Calculated properties

Crystal & Space group & Case & Theory & Remark & Result \\
\hline
hydroxylated α-Al$_2$O$_3$(0001) slab bearing 15.3 bridging OH per square nanometer of surface & - & band of the antisymmetric deformation of CH3 bonded to C (mixed with the antisymmetric deformation of CH3 bonded to O; 4 modes per cell) at the reacting site after the step O-H* + Hf(MeCp)2Me(OMe) → O-Hf(MeCp)2(OMe)* + CH4, computational cell 1.4 nm² in area & rev-vdW-DF2 & not checked against measurements; the product may have lower forms & infrared intensity (per cell, field normal to the surface) 8.6 km/mol \\
gas-phase dissociative ionization e⁻ + Rh(MeCp)(CO)2 → Rh(MeCp)(CO) + CO⁺ + 2 e⁻ & - & - & PBE0-D3(BJ)//ωB97X-D3(BJ) & not checked against measurements; a ground state's spin is unsure & thermochemical threshold energy at 0 K 16.38 eV \\
ordered Hf$_{0.5}$Zr$_{0.5}$O$_2$ & Cmmm & As$_{i}$ & DD-RSH-CAM & a lower state may be missing; a charge may not be stable; this method missed its lab check & transition level above valence band (-3/-4) 5.76 eV; transition level below conduction band (-3/-4) 0.70 eV \\
zinc-blende InP & F-43m & interstitial H, charge -1 & DFT (r2SCAN) & - & Bader charge of In (one atom 2.1 Å from the defect's centre) 0.90 e; Bader charge of In (one atom 2.4 Å from the defect's centre) 0.87 e; Bader charge of In (mean over 2 atoms 2.5 Å from the defect's centre) 0.87 e; Bader charge of P (mean over 3 atoms 3.0 Å from the defect's centre) -0.81 e; Bader charge of P (mean over 3 atoms 3.1 Å from the defect's centre) -0.81 e; Bader charge of P (one atom 4.8 Å from the defect's centre) -0.81 e \\
surface reaction HCN(ads) → CN(ads) + H(ads) on Al/Ni-terminated NiAl(110) initially covered with Al(CH$_3$) at 7.5 per nm² & - & slab area 0.94 × 10⁻¹⁴ cm² per cell & optB88-vdW//rev-vdW-DF2 & the same calculation in rev-vdW-DF2 missed its lab check on clean surfaces' barriers; the barrier may be too high, as the path starts above the reactants' lowest state; the saddle has no imaginary mode on a rigid slab; the layer rearranges into a higher form than its reference, and a lower one may exist & energy of the transition state relative to the gas-phase reactant 1.64 eV; energy of the transition state less that on the clean surface, both relative to the gas 1.76 eV \\
the transition state of the gas-phase reaction Si(CH3)3(OCH3) + cyclo[OSiH2OSiH2OSiH2OSiH2] → Si(CH3)3(OSiH2OSiH2OSiH2OSiH2OCH3) & - & singlet path; second reactant: a molecular model of a siloxane ring of four Si; surface modeled: silica & ωB97X-D3(BJ) & - & Si-O distance (longer forming bond) 1.88 Å; Si-O Mayer bond order (longer forming bond) 0.60 \\
Si(100)-(2×1), with one H on each dimer atom & - & reaction AsH3 → AsH2* + H* (opening one of the surface's Si-Si bonds), 1.18 nm² cell & ωB97M-V//r²SCAN+rVV10 & r2SCAN+rVV10 missed its lab check on barriers & activation barrier (from the adsorbed state) 1.99 eV; transition-state energy (relative to the separated reactants) 1.71 eV \\
reaction Mo(Cp)* → Mo* + (Cp)* on Si-terminated Mo3Si(110) & - & - & rev-vdW-DF2 & this method missed its lab check & activation barrier from the adsorbed reactant 2.56 eV \\
GaAs (gallium(III) arsenide) & F-43m & ordered alloy with C substituting for 1 of 8 Ga atoms, cell formula Ga$_7$CAs$_8$, SG F-43m, charge 0, shear plane (111), shear direction [11-2], other σ$_{ij}$ = 0 & HSE06 on r²SCAN geometries & not checked against measurements; a rough estimate, from a coarse k-mesh; earlier instabilities weren't tested & ideal shear strength (estimated at r2SCAN's peak strain) 5.49 GPa \\
zero-bias junction of FE Hf$_{0.5}$Zr$_{0.5}$O$_2$(001) (Pca2_1) with Ti-terminated TiN(111) on both sides & - & ordered alloy slab spanning 8 cation planes, NaCl-structure TiN constrained to the film's in-plane lattice, one domain, abrupt interfaces, 1/6 extra oxygen per outermost cation at the top interface, P referenced to cubic fluorite and pointing away from that interface & r²SCAN+rVV10 & not checked against measurements; the film became distorted at an interface; the reference film became distorted at an interface; includes any change in the interface's reconstruction & energy change from the stoichiometric interface (relative to O2 at 0 K, uncorrected) -5.57 eV per O added \\
isolated neutral K–Pb diatomic system & - & pair energy minus the sum of the isolated-atom energies, lowest state found & scalar-relativistic PBE0 & not checked against measurements; lacks spin-orbit coupling, which matters here & interaction energy (1 Å apart) 189.3 eV; interaction energy (1.1 Å apart) 128.2 eV; interaction energy (1.2 Å apart) 88.17 eV; interaction energy (1.3 Å apart) 61.21 eV; interaction energy (1.4 Å apart) 42.74 eV; interaction energy (1.5 Å apart) 29.98 eV \\
interstitial carbon at the asymmetric 35.4° Σ27 grain boundary (1 -4 1)/(-11 -4 5) in face-centred cubic copper & - & site no. 47 of 65 in order of increasing energy from a machine-learning potential, 1.23 solutes per nm² & LAK + Landauer transport & the same calculation in r2SCAN missed its lab check on pure metals' clean boundaries & specific resistance added to the clean boundary's 0.114 fΩ m²; specific resistance 0.285 fΩ m²; mean electron reflection probability 24.3 %; Landauer conductance per area 0.8541 ×10¹⁵ S/m² \\